* Sc2SiO5 (space group I41/amd), neutral O vacancy (4-fold site), 32-atom cell, from the pure elements: BEEF-vdW (remark: doubtful: it includes the strain energy of another functional's geometry) E$_{f}$ 6.8 eV
* Ir$_{3}$CrLa$_{2}$P$_{4}$ (space group P-4m2), neutral antisite chromium on the phosphorus sublattice (site 1 of 3), 30-atom cell, chemical potentials of the pure elements: HSE06 hybrid DFT (remark: not the ground state; doubtful: it includes the strain energy of another functional's geometry) E$_{f}$ 2.7 eV
* La2Rh3GaSi4 (space group P-4m2), neutral Si interstitial, 30-atom cell, from the pure elements: r²SCAN+SOC (remark: doubtful: it includes the strain energy of another functional's geometry) E$_{f}$ 1.5 eV
* In$_{3}$Pt$_{12}$Rh (space group P4/mmm), neutral platinum vacancy (site 3 of 5), 32-atom cell, chemical potentials of the pure elements: DFT (PBEsol) E$_{f}$ 1.2 eV
* Sc8Ge3BiTe4 (space group R-3m), neutral Sc vacancy (next to 1 Bi, 2 Ge and 3 Te), 32-atom cell, from the pure elements: PET-OMAD-S (machine-learned potential) E$_{f}$ 3.4 eV
* Al$_{5}$InN$_{4}$As$_{2}$ (space group R3), neutral arsenic vacancy (next to 4 Al), 48-atom cell, chemical potentials of the pure elements: SG4 E$_{f}$ 2.4 eV
* HfCu$_{2}$Ba$_{2}$S$_{5}$ (space group C2/m), neutral sulfur vacancy (next to 2 Cu), 30-atom cell, chemical potentials of the pure elements: MACE-MPA-0 (machine-learned potential) E$_{f}$ 2.6 eV
* NiPd$_{2}$Te$_{6}$ (space group P-31m), neutral tellurium vacancy, 27-atom cell, chemical potentials of the pure elements: PET-OMat-S (machine-learned potential) E$_{f}$ 1.1 eV
* BaSr3S4 (space group P4/mmm), neutral S vacancy (next to 6 Sr), 32-atom cell, from the pure elements: DFT (PBEsol) E$_{f}$ 4.8 eV
* Al$_{6}$CoRh$_{3}$Ru$_{2}$ (space group I4/mmm), neutral antisite ruthenium on the rhodium sublattice (site 2 of 2), 24-atom cell, chemical potentials of the pure elements: r²SCAN-L (remark: doubtful: it includes the strain energy of another functional's geometry) E$_{f}$ 0.7 eV
* CdPbS$_{2}$ (space group P1), neutral lead vacancy (site 3 of 3), 24-atom cell, chemical potentials of the pure elements: r2SCAN meta-GGA E$_{f}$ 2.5 eV
* SnK$_{2}$Se$_{3}$ (space group P-1), neutral selenium self-interstitial, 36-atom cell, chemical potentials of the pure elements: DFT (PBEsol) E$_{f}$ 0.5 eV
* Al$_{5}$Co$_{6}$Ti (space group Cmmm), neutral antisite aluminum on the cobalt sublattice (next to 7 Al and 1 Ti), 36-atom cell, chemical potentials of the pure elements: DFT (PBEsol) E$_{f}$ 1.6 eV
* ZnAuY$_{2}$ (space group Fm-3m), neutral antisite zinc on the gold sublattice, 32-atom cell, chemical potentials of the pure elements: SG4 (remark: doubtful: it includes the strain energy of another functional's geometry) E$_{f}$ 0.9 eV
* InAgMg$_{14}$ (space group P4/mmm), neutral magnesium vacancy (site 4 of 5), 32-atom cell, chemical potentials of the pure elements: r²SCAN+SOC (remark: doubtful: it includes the strain energy of another functional's geometry) E$_{f}$ 1.0 eV
* AlLuSi (space group Cmcm), neutral aluminum vacancy, 36-atom cell, chemical potentials of the pure elements: PET-OMAD-S (machine-learned potential) E$_{f}$ 1.3 eV
* Al$_{4}$Cu$_{2}$NiRh (space group Amm2), neutral rhodium vacancy, 32-atom cell, chemical potentials of the pure elements: OFR2 (remark: doubtful: it includes the strain energy of another functional's geometry) E$_{f}$ 2.0 eV
* KGeCl$_{3}$ (space group P-1), neutral chlorine vacancy (2-fold site), 30-atom cell, chemical potentials of the pure elements: DFT (PBEsol) E$_{f}$ 2.9 eV
* Sc3CoIn2 (space group P4/mmm), neutral Sc vacancy (12-fold site), 24-atom cell, from the pure elements: r²SCAN+rVV10 (remark: doubtful) E$_{f}$ 1.7 eV
* SrIrRhO6 (space group P312), neutral O vacancy, 27-atom cell, from the pure elements: r2SCAN meta-GGA E$_{f}$ 2.5 eV
* ScYAsSe (space group R3m), neutral yttrium vacancy, 52-atom cell, chemical potentials of the pure elements: r²SCAN+SOC (remark: doubtful: it includes the strain energy of another functional's geometry) E$_{f}$ 2.5 eV
* Hg$_{4}$SSe$_{2}$Te (space group P1), neutral mercury vacancy (next to 1 S, 1 Se and 2 Te), 32-atom cell, chemical potentials of the pure elements: DFT-LDA (remark: doubtful: it includes the strain energy of another functional's geometry) E$_{f}$ 2.1 eV
* Ni$_{5}$ZrAs (space group P4/mmm), neutral arsenic vacancy, 28-atom cell, chemical potentials of the pure elements: DFT (PBEsol) E$_{f}$ 2.3 eV
* Ga$_{3}$Zn$_{8}$Sr$_{3}$ (space group P-1), neutral zinc vacancy (9-fold site), 28-atom cell, chemical potentials of the pure elements: vdW-DF-cx (remark: doubtful: it includes the strain energy of another functional's geometry) E$_{f}$ 0.8 eV